Computed values

Within r²SCAN, the recoil ejection of HfF3 from the surface of fluorinated monoclinic HfO2(001), 7.6 nm⁻² bridging F, then 0.9 nm⁻² O swapped for 2 F each (kick along the outward normal to the group HfF3 as a whole with ligands that it shared with its neighbours, which has 4 Hf-O and 3 F-Hf bonds to the surface and whose Hf lies 2.30 Å below the highest atom, 1.06 nm² cell at 0 K) is found to have an average QTAIM charge of the O atoms directly bonded to it before the impulse of -1.31 e.